## monoclinic HfO<sub>2</sub>(-111) bearing 2.3 terminal OH and 2.3 bridging OH per nm² (hydroxylated), reaction O-ZrCl3* + H2O → O-ZrCl2(OH)* + HCl (co-reactant's ligand exchange; following O-H* + ZrCl4 → O-ZrCl3* + HCl; the grafted Zr is bonded to two O and one OH of the surface), computational cell spanning 1.31 nm^2
r2SCAN+rVV10 results
vacuum-aligned highest occupied eigenvalue of the initial slab: -7.78 eV
energy of the slab's lowest unoccupied state relative to the vacuum level before reaction: -3.04 eV
E<sub>HOMO</sub> − E<sub>vac</sub> of the slab after the reaction step with any gaseous product removed: -7.08 eV
slab ε<sub>LUMO</sub> referenced to the vacuum level (after the step, any evolved gas removed): -2.30 eV

## dried amorphous SiO2, with strained, exposed Si and 1.4 free OH per nm², reaction O-H* + InMe3 → O-InMe2* + CH4 (first ligand exchange), 1.45 nm² cell
r2SCAN+rVV10 results
remark: one patch of a glass that a learned potential made
E<sub>HOMO</sub> − E<sub>vac</sub> of the slab after the reaction step with any gaseous product removed: -6.78 eV
slab ε<sub>LUMO</sub> referenced to the vacuum level (after the step, any evolved gas removed): -2.18 eV
difference in surface-normal dipole per cell, reacted surface without any gaseous product minus the step's starting surface (positive towards the vacuum): 0.02 e Å

## bare Si(100)-p(2×2) with buckled dimers, reaction AlCl3 → AlCl2* + Cl* (dissociative adsorption), computational cell spanning 1.18 nm^2
r2SCAN+rVV10 results
remark: its k-points omit Γ, so the gap may be too wide
vacuum-aligned highest occupied eigenvalue of the initial slab: -5.35 eV
energy of the slab's lowest unoccupied state relative to the vacuum level before reaction: -4.90 eV

## β-Si3N4(0001) with 6.0 NH2 and 6.0 NH per nm², reaction N-SiH(NMe2)2* + N → N-Si(NMe2)2* + NH (hydrogen abstraction by a radical; following N-H* + SiH(NMe2)3 → N-SiH(NMe2)2* + HNMe2; the grafted Si is bonded to one NH of the surface), 1.50 nm² cell
r2SCAN+rVV10 results
E<sub>HOMO</sub> − E<sub>vac</sub> of the slab after the reaction step with any gaseous product removed: -3.88 eV
slab ε<sub>LUMO</sub> referenced to the vacuum level (after the step, any evolved gas removed): -1.79 eV
difference in surface-normal dipole per cell, reacted surface without any gaseous product minus the step's starting surface (positive towards the vacuum): 0.03 e Å

## H-Ge(100) surface (2×1, 1 H on each dimer atom), etch step (*Ge)2(*GeH)Ge• + CCl4(g) → (*Ge)2(*GeH)GeCl + CCl3(g) (the dangling bond taking Cl from CCl4), lateral cell size: 1.28 nm²
r2SCAN+rVV10 results
remark: its k-points omit Γ, so the gap may be too wide
pre-reaction highest occupied energy level of the slab with respect to vacuum: -4.93 eV
slab LUMO energy vs. vacuum before the reaction step: -4.18 eV
E<sub>HOMO</sub> − E<sub>vac</sub> of the slab (after the step, any gaseous product desorbed): -5.22 eV